Computed values

- rock-salt CuBr: GFN1-xTB (tight binding) calculated bandgap energy 1.37 eV [experiment: CuBr (γ, F-43m): band gap 3.08 eV (0 K, direct)]
- hexagonal CdS: DFT-PBE C33 84.59 GPa, C44 14.91 GPa, ν (Hill average) 0.355, longitudinal sound speed in the polycrystalline material 4.068 km s⁻¹, transverse acoustic velocity vT in polycrystalline form 1.929 km s⁻¹, ΘD (elastic) 217.7 K [experiment: C33 93.9 GPa (hexagonal (6mm), single crystal), C44 15.04 GPa (wurtzite), Poisson's ratio 0.38 (hexagonal, polycrystal, 293 K), longitudinal speed of sound 4500 m/s (hexagonal, point group 6mm, single crystal, extensional mode), transverse speed of sound 1.8 km/s (300 K), Debye temperature 215 K (hexagonal)]
- MgNiF4 (#65): DFT-PBEsol electron effective mass 2.08 m_0
- ordered Sr0.5Ca0.5Ni2As2 (#12): DFT-PBEsol volume per atom 16.6 Å3/atom
- NbN (P63mc): DFT-PBE (remark: doubtful: it includes the strain energy of another functional's geometry) formation energy -0.75 eV per atom [experiment: NbN (phase not stated): formation enthalpy -59 kcal/mol (298 K)]
- PbH4 (#63): DFT-PBE electronic DOS in a window of about ±0.2 eV centered on the Fermi energy 0.186 states/eV per atom
- ordered Ga0.5Al0.5P0.5Sb0.5 (#25): DFT-HSE06 (remark: doubtful: the step to a band edge, which was taken from another method's bands, may not hold here) calculated bandgap energy 1.00 eV
- TiSi (Cmmm), -1% uniaxial strain along [010]: MACE-MPA-0 (machine-learned potential) frequency of the lowest Γ-point optical mode (negative values denote imaginary frequencies) 153.7 cm^-1
- Mn2AsPO6, ultrathin sheet: DFT-PBEsol (remark: not the ground state) average nearest-neighbor distance ⟨dNN⟩ 1.735 Å, thickness d from the bottommost to the topmost atom 3.263 Å, lattice parameter along the a axis 5.195 Å, avg. 1NN shell distance (O site) 1.850 Å
- ordered In0.5Ga0.5As0.25Sb0.75 (#160): PET-OMAD-S (machine-learned potential) shear modulus (VRH average) 21.87 GPa, Young's modulus (Voigt–Reuss–Hill average) 56.59 GPa, C11 75.73 GPa, C12 29.22 GPa, C13 27.70 GPa, C33 92.78 GPa
- HgMn3Te4 (P-3m1), spins ferromagnetic: DFT-PBE magnetic moment 1.37 μB per atom
- HfNF (#216): DFT-PBEsol frequency of the lowest Γ-point optical mode (negative values denote imaginary frequencies) 257.9 cm^-1, mean clamped-ion dielectric constant 5.936, isotropically averaged refractive index n(λ → ∞) 2.437, optical birefringence (extraordinary minus ordinary) 0.000
- FeCo2Ga (#65), biaxially strained by +3% in the (001) plane, cell otherwise fixed: DFT-PBEsol maximum spin magnetic moment on a single atom 2.793 Bohr magnetons, E(ε) − E(0) 25.81 meV atom⁻¹, mean biaxial stress (tension positive) 11.83 GPa
- ordered PtGe0.5Si0.5 (#26): DFT-PBE electronic DOS in a window of about ±0.2 eV centered on the Fermi energy 0.232 states/eV per atom
- ordered InAs0.5Sb0.5 (#160), +2% uniaxial deformation along [1-100], cell otherwise fixed: MACE-MPA-0 (machine-learned potential) E(ε) − E(0) 3.045 meV atom⁻¹, uniaxial stress (+ tensile, − compressive) 1.457 GPa
- orthorhombic TiNiSi (Pnma), -2% biaxial strain in the (001) plane: DFT-r2SCAN electronic DOS in a window of about ±0.4 eV centered on the Fermi energy 0.443 states/eV per atom